Crystal & System & Method & Remark & Baseline mean ICOHP per surviving O–Zr back bond, prior to modification, surface O that goes on to bond 1 added H [eV] & Final-state average ICOHP of the unbroken back bonds to Zr of surface O atoms having 1 added H neighbors [eV] \\
\hline
hydroxyl-terminated monoclinic ZrO$_{2}$($\bar{1}$11) with 4.5 bridging OH/nm², loaded with 3.0 HCl/nm² & 1.33 nm² cell & r2SCAN+rVV10 & a rebuilt layer, which a real surface needn't reach; from a provisional projection & -3.90 & -2.86 \\